one water molecule incorporated either molecularly or dissociatively (two OH) in amorphous InGaO of composition In:Ga = 2:1, at a site beside a void where it rests at charge 0 as two hydroxyls, with O bonded to Ga at 2.05 Å, In at 2.15 Å, In at 2.35 Å, and O bonded to Ga at 2.10 Å, In at 2.13 Å, In at 2.23 Å by HISS (remark: a learned potential made the glass; not checked against measurements, and a related check on crystals missed; one site in one model) -> E(2 OH) − E(intact molecule) -0.86 eV
one added water molecule (whole or as two hydroxyls) in amorphous In-Zn oxide (In:Zn = 2:1), mean over sites beside voids by HISS (remark: a learned potential made the glass; not checked against measurements, and a related check on crystals missed) -> E(2 OH) − E(intact molecule) -0.72 eV